| crystal | space group | system | functional | remark | result |
|---|---|---|---|---|---|
| isolated neutral I–Pt atom pair | - | lowest potential curve found, separated-atom asymptote set to zero | scalar-relativistic CCSD(T) | not checked against measurements; less sure, as one determinant describes the pair poorly | two-body interaction energy at 0.6 Å separation 2489.8 eV |
| reaction Rh(EtCp)(cod)* + H* → Rh(cod)* + EtCpH* on Rh(111) | - | EtCpH: 1-ethylcyclopentadiene, cod: 1,5-cyclooctadiene | rev-vdW-DF2 | this method missed its lab check; only an estimate, as no saddle converged; further bonds break past the saddle | activation energy relative to the separately adsorbed reactants 0.90 eV |
| the aqueous cleavage of the Sc-O bond of Sc(OH)2(H2O)-OSc(OH)2(H2O) (a cluster model of Sc2O3) by acid hydrolysis with H3O⁺ | - | 3 further explicit waters, etchant at 1 mol/L, hydrolysis | ωB97M-V/C-PCM//B3LYP-D4 | this method missed its lab check; the change with temperature is unreliable; the metal has fewer neighbors than in many solids, so may react far more easily than its film; the metal may hold too few waters; ωB97M-V's barriers on metals are below measured ones; forms with a further bridge, which can be much lower, were left out | log10 of the Eyring rate constant per bond (s⁻¹) at 80 °C and 1 M etchant 0.7; log10 of the Eyring rate constant per bond (s⁻¹) at 160 °C and 1 M etchant 2.5 |
| O vacancy in the vicinity of the a-InGa₃Zn₂O₈/a-HfO₂ interface | - | d = 6.3 Å from interface 1 into a-InGa₃Zn₂O₈, first shell 2 Ga / 1 In | HSE06 | one site in one model | total spin magnetisation in charge state 0 0.00 μB; nearest Ga–Ga spacing across the vacancy for q = 0 2.42 Å |
| substitutional Nb_Si in the a-SiO₂-based stack between Ru(0001) electrodes, O excess 1.1 nm⁻² | - | 2.5 Å from the electrode's outer plane at interface 1, at a site bonded to 4 O, 10.5×10¹³ per cm² | PBEsol | one site in one model; not checked against measurements | formation energy at the electrode's Fermi level (against bcc Nb and Si) 0.04 eV |
| polar orthorhombic (Pca21) Hf0.5Zr0.5O2 with Nb on 12.5% of the cation sites and compensating vacancies on 3.12% of the cation sites | - | stress-free, one quasi-random Zr14Hf13Nb4O64 cell | LDA | not checked against measurements | one third of the trace of the optical dielectric tensor 5.52 |
| gaseous SbF3 | - | name: antimony trifluoride | binary-encounter-Bethe (BEB) theory on Hartree-Fock orbitals with an ωB97M-V threshold | not checked against measurements | total electron-impact ionization cross section at 200 eV 5.37 Å²; total electron-impact ionization cross section at 500 eV 3.50 Å²; total electron-impact ionization cross section at 1000 eV 2.22 Å² |
| clean Ge(001) 2×1 | - | reaction GeH4(g) → GeH3* + H* (dissociative adsorption) at the two atoms of one dimer (bare Ge and bare Ge), 2.56 nm² simulation cell | rev-vdW-DF2//r²SCAN+rVV10 | r2SCAN+rVV10 missed its lab check on barriers | energy barrier measured from the adsorbed state 0.67 eV; saddle-point energy relative to the separated reactants 0.36 eV; barrier for the reverse reaction 1.64 eV; effective energy barrier (largest climb from any state to any later state on the path) 0.67 eV |
| bare, unpassivated (110) NiAl | - | C atom (bonded to H and 2 C, and to Ni of the surface) of intact adsorbed hexafluoroacetylacetone (enol), θ = 1.08 nm⁻² | PBEsol ΔSCF on r²SCAN+rVV10 geometries | its lab check passed, but had no case like this | EB(C 1s) (EF = 0, calibrated to one experimental line) 284.70 eV |
| amorphous In-Ga oxide (In:Ga = 1:2) | - | Ga atom (neighbours O at 1.89, 1.91 and 2.02 Å; H at 1.79 Å; nearest metal In at 2.79 Å; 1.54 Å from the defect) at an O vacancy holding one H (charge -1; as H on metal; the missing O was bonded to 2 In and 1 Ga; nearest metals Ga at 1.5 Å, In at 2.0 Å, In at 2.4 Å, Ga at 3.0 Å and Ga at 3.4 Å) | LAK ΔSCF on r²SCAN geometries | not checked against measurements; a learned potential made the glass; metals trap two of the electrons, and in HSE06 such forms are almost never as stable as charge +1; without the cell's charged background, about 0.2 eV higher per unit of positive charge | Ga 2p chemical shift in binding energy, referenced to the average of all Ga sites in the defect-free film -0.56 eV |
| a-HfO₂ slab with 6.7 surface OH per nm² | - | reaction C3H9OSi* + H2O → C3H10OSi + OH* at a full inhibitor layer of hexamethyldisilazane (bound by SiMe3(NHSiMe3) + H* → SiC3H9* + SiC3H11N; 2.5 per nm²), 1.19 nm² supercell, gas pressure 10 Pa | transition-state theory on ωB97M-V//r²SCAN+rVV10 | r2SCAN+rVV10 missed its lab check on layers' densities and losses; one patch of a glass that a learned potential made | Arrhenius activation energy Ea with the adsorbed state as initial state, T = 250 °C 1.06 eV; log10 k_fwd (k_fwd in s⁻¹, adsorbed reactant) at 250 °C 2.2; common logarithm of the rate coefficient for the reverse process (per second) at 250 °C 9.6; Arrhenius-form activation energy for release of the gaseous product from the surface at 250 °C 0.55 eV; common logarithm of k_des in s⁻¹ for the volatile product at 250 °C 11.9; base-10 logarithm of the reactive sticking coefficient, 250 °C -5.5 |
| bixbyite indium(III) oxide | - | (Fᵢ + F_O) complex, charge +1, spin 1/2, about C1 symmetry, nucleus: In with 6 O at 2.08 to 2.26 Å, 2.16 Å from the atom with the most spin | DD-PBE0 on HSE06 geometries | - | CQ(¹¹⁵In) 237 MHz; integrated spin magnetization in the atom's Voronoi volume -0.009 electrons |
| nitrogen substituting for oxygen in amorphous InGaZnO₄ generated with a cooling rate of 270 K/ps | - | on the O site with neighbors Zn (2.00 Å), Zn (2.00 Å), In (2.09 Å) and Ga (2.26 Å) in the pristine host | HISS | a learned potential made the glass; not checked against measurements, and a related check on crystals missed; a single hole may be bound too weakly; one site in one model | trap depth Ec − Et (0/−) 0.64 eV; acceptor ionization energy (0/−) 2.52 eV |
| Pd₄S (tetrapalladium sulfide) | P4̄2₁c | r²SCAN geometry | r²SCAN + Boltzmann transport with a constant relaxation time | this method missed its lab check on Hall coefficients for a constant mean free path; the mean Hall coefficient's sign depends on the scattering that is assumed | normal Hall coefficient at 295 K (low field along a, negative for n-type conduction) 2.46 ×10⁻¹⁰ m³/C; low-field ordinary Hall coefficient RH at 295 K for B ∥ c -5.10 ×10⁻¹⁰ m³/C; direction-averaged ordinary low-field Hall coefficient RH at 295 K (negative for electrons) -0.059 ×10⁻¹⁰ m³/C |
| a free-standing (001) film of 8 cation layers cut from monoclinic (P21/c) Hf0.5Zr0.5O2 | - | Hf and Zr in alternate planes, with 2 × (O replaced by 2 F) on each face per 27 Å² cell | r²SCAN+rVV10 | the same calculation in HSE06 missed its lab check; the k-mesh can miss a band edge | ionisation energy from the bulk band edge (face with the higher vacuum level) 9.47 eV; bulk-based ionization potential (IP) of the surface with lower E_vac 9.38 eV |
| the gas-phase reaction SnH3Br → SnH2 + HBr | - | - | CCSD(T)//PBE0-D3(BJ) | not checked against measurements | one-step enthalpy of the transition state relative to the reactants at 298 K 188.7 kJ/mol |
| bare, unpassivated (110) RuAl | - | reacted SiCl4 (split into Cl2Si (on Ru) and 2 × Cl (on Al and Ru)), θ = 1.00 nm⁻² | r²SCAN on r²SCAN+rVV10 geometries | other products may be lower | work function Φ of the adsorbate/substrate system 4.89 eV |
| H₃PO₄-promoted aqueous hydrolysis of the B–O bond in the borosilicate glass model cluster B(OH)₂–OSi(OH)₃ | - | 1 M etchant, 3 more waters treated explicitly, associative channel | ωB97M-V/SMD//B3LYP-D4 | this method missed its lab check | E_elec(PC) rel. to isolated reactants -43.3 kJ/mol |
| vacancy on the Al sublattice at the Al-terminated (001) facet of D0_22-ordered Al₃Nb | - | unreconstructed surface, lowest-energy termination | r²SCAN + transition-state theory with r²SCAN vibrations | this method missed its lab check on pure metals' adatoms; uses lower magnetic states in which it wasn't relaxed; this ideal face wouldn't be stable in equilibrium | log10 of the surface-defect hopping diffusivity in cm²/s at 300 °C -6.0 |
| HfF₄(100) slab with one more HfF₄ unit | - | ligand transfer F* + Si(CH3)4 → CH3* + SiF(CH3)3, which hands CH3 to the added Hf atom (originally bonded to 6 F), in-plane supercell area: 1.52 nm2 | r²SCAN+rVV10 | - | ZPE correction to the activation energy from the adsorbed state -0.04 eV; zero-point energy correction to the transition-state energy, relative to the separated reactants -0.01 eV; ZPE contribution to the adsorption energy of the unreacted adsorbed state 0.04 eV; zero-point energy correction to the reaction energy, from separated reactants to separated products -0.04 eV |
| a-In–Ga–Zn–O with cation ratio In:Ga:Zn = 2:1:2 | - | O atom (bonded to 1 In and 3 Zn; 3.73 Å from the defect) at interstitial H (charge -1; as H on metal; nearest metals In at 1.9 Å, In at 2.0 Å, Zn at 3.1 Å, Zn at 3.2 Å and In at 3.3 Å) | LAK on r²SCAN geometries | such values missed their lab check; a learned potential made the glass; the structure isn't a minimum in HSE06; usually not the lowest form at this charge | electric quadrupole coupling constant C_Q of the O-17 nucleus -2.89 MHz |
| SiICH₂CHCH₂* → CH₂CHCH₂* + SiI* on Si-terminated IrSi(011) (lattice parameters b < a < c) | - | - | harmonic transition-state theory on RPBE//rev-vdW-DF2 | an adsorbate has partly split | log10 of the reverse reaction rate per site in s⁻¹ at unit coverages and 300 °C 6.1 |
| Ga₂O₃ (gallium(III) oxide) | C2/m | isostructural with β-Ga2O3, a > c > b, 104° between a and c, [101] tensile strain under uniaxial stress conditions | RPBE | - | σ_true (tension, ε = 1%) 1.17 GPa; σ_true (tension, ε = 2.5%) 2.77 GPa; σ_true (tension, ε = 5%) 5.25 GPa; σ_true (tension, ε = 6.2%) 6.22 GPa; σ_true (tension, ε = 7.5%) 6.99 GPa; σ_true (tension, ε = 8.3%) 7.13 GPa |
| gas-phase dissociative ionization e⁻ + TaF4(OiPr) → TaF4 + OiPr⁺ (rearranged) + 2 e⁻ | - | - | r²SCAN-D4//ωB97X-D3(BJ) | not checked against measurements | thermochemical threshold Eth(0 K) 10.32 eV |
| silicon nitride wet-etch step in which water, aided by H₂SO₄, cleaves the Si-N bond of the model cluster Si(NH₂)₂F-NHSiH₃ in aqueous solution | - | reactants plus 3 explicit H2O, preformed etchant complex conc. 1 M, associative mechanism, alt. to lowest path found | PBE0-D3(BJ)/SMD//B3LYP-D4 | this method missed its lab check; ωB97M-V's Si-N barriers are far below those from measured etch rates | maximum Gibbs energy rise from the reactants or any minimum to a later transition state at 25 °C 72.3 kJ/mol |
| one Ru atom coadsorbed with 0.25 monolayer of I on Cu(100) | - | - | transition-state theory on RPBE with r²SCAN+rVV10's prefactor | not checked against measurements; the added element's arrangement is assumed | rate constant k_hop(25 °C) per path, easiest direction 2.0 s⁻¹; rate constant k_hop(100 °C) per path, easiest direction 590 s⁻¹; rate constant k_hop(250 °C) per path, easiest direction 380000 s⁻¹; rate constant k_hop(400 °C) per path, easiest direction 1.4e+07 s⁻¹ |
| freestanding ZrO₂ membrane with (111) faces and 5 cation layers, derived from the polar oIII polymorph (Pca2_1) | - | polar c axis, -3% in-plane biaxial strain, 1 OH⁻ on the P+ face and 1 H⁺ on the P− face per 43 Å² | LDA on r²SCAN+rVV10 geometries | not checked against measurements; rough, as the bare film leaves this phase | energy of reaction of the pristine film with H₂O, per charge pair formed on its faces (negative if exothermic) -1.482 eV |
| Mo3B2 | P4/mbm | r2SCAN structure | PBEsol + Boltzmann transport with a constant mean free path | the same calculation in r2SCAN missed its lab check | Hall carrier density at 295 K from the absolute value of the average Hall coefficient 5.09 ×10²² cm⁻³; Hall mobility at 295 K normalized to a 1 nm mean free path 1.38 cm²/(V s) |
| Si2N2O on Si(001) | - | Si dangling bond (backed by three Si, a centre of the Pb family) near the interface, 0.8 Å into the Si from interface 1, total charge 0, reaction: Si• + H2 → Si-H + H | LC-ωPBE | one path at one site in one model; the released atom ends up bonded, not free; an end point may not be fully relaxed; the same calculation in HSE06 missed its lab check | formation energy of the initial state from the neutral dangling bond and gas-phase H₂ 0.42 eV; relative energy of the transition state (zero: separated neutral dangling bond and H₂ gas molecule) 1.28 eV; asymptotic reaction energy (separated reactants to separated products) 1.16 eV |
| a-In–Ga–Zn–O with cation ratio In:Ga:Zn = 5:1:6 | - | O atom (bonded to 2 In and 1 Zn; 3.11 Å from the defect) at an O vacancy (charge +2; the missing O was bonded to 4 In; nearest metals In at 1.7 Å, In at 2.1 Å, In at 2.3 Å, In at 2.5 Å and Zn at 3.2 Å) | HSE06 on r²SCAN geometries | such values missed their lab check; a learned potential made the glass; includes a lasting rearrangement of the glass | electric quadrupole coupling constant C_Q of the O-17 nucleus 3.09 MHz |
| vapor-phase elimination of atomic H from HOBr to give BrO | - | - | PBE0-D3(BJ)//ωB97X-D3(BJ) | not checked against measurements | BDE(0 K) 3.93 eV |
| hydroxylated α-Al2O3(0001), with 15.3 bridging OH per nm² | - | O atom (bonded to C and Hf) of intact adsorbed Hf(OMe)4, coverage 0.73 per nm² | r²SCAN ΔSCF on r²SCAN+rVV10 geometries | not checked against measurements | O 1s core-level shift with respect to O bound to C and Hf in gaseous hafnium tetramethoxide -2.39 eV; initial-state part of the O 1s shift (relative to O bonded to C and Hf in gaseous Hf(OMe)4) -1.59 eV; final-state (screening) part of the O 1s shift (relative to O bonded to C and Hf in gaseous Hf(OMe)4) -0.80 eV |